DFT results

Mo/o-ZrO₂/Mo stack in short circuit ((001)-oriented Pca2_1 film, (110)-oriented metal), 8 cation planes thick, bcc Mo strained to fit the film, abrupt single-domain model, polarization counted from cubic fluorite, with 1/2 O added and 1/2 H added for each outermost cation at its top interface, polarized toward the top interface, at the interface that the polarization points toward by r2SCAN+rVV10 (remark: not checked against measurements) -> number of contacts from film Zr to electrode Mo, normalized by interface area 25.0 per nm², shortest contact distance between film Zr and electrode Mo atoms 2.94 Å, ⟨d⟩ of Zr(film)–Mo(electrode) contacts 3.33 Å